a-SiO2 (4.1 OH/nm²), Hf atom (in ClHf; bonded to Cl, and to 3 O of the surface) of the adsorbed product of the step O-H* + (O)2HfCl2* → (O)3HfCl* + HCl (earlier: HfCl4 binds at O-H and loses Cl as HCl, then the grafted group loses Cl as HCl to another O-H), adsorbate coverage of 0.69 per nm² by r2SCAN ΔSCF on r2SCAN+rVV10 geometries (remark: not checked against measurements; one small patch, and a learned potential made the glass; the surface is metastable, as it has a lower form; the product may have lower forms; less sure for a transition metal in a compound) → core-level Hf 4f7/2 binding-energy shift (relative to Hf bonded to 4 Cl in gaseous HfCl4) -1.03 eV, initial-state part of the Hf 4f7/2 shift (relative to Hf bonded to 4 Cl in gaseous HfCl4) -0.69 eV, final-state (screening) part of the Hf 4f7/2 shift (relative to Hf bonded to 4 Cl in gaseous HfCl4) -0.34 eV